Within DFT-LDA, BiSbP2Te6 (space group Cm) (-3% biaxial strain in the (100) plane) (remark: doubtful: the gap is so narrow that the bands may be crossed or inverted) is found to have a calculated smallest direct gap of 0.330 eV.